Calculated properties

With PBEsol, we obtain for an ordered Rb0.4Na0.6Br(0 1 0) slab (space group No. 12) (8.9 Å film) an ionization energy of 5.52 eV.
With PBEsol, we obtain for a BaBiS2F(1 0 0) slab (space group No. 129) (6.3 Å film) an ionization energy of 4.32 eV.
With HSE06, we obtain for a slab model of the (100) surface of Rb2AuCuTe2 (about 8 Å thick (on the ordered crystal's own axes)) an ionization energy of 4.12 eV.
With r2SCAN+rVV10, we obtain for a Ca3HfZr2N6(1 0 0) slab (space group No. 12) (7.0 Å film) an ionization energy of 3.35 eV.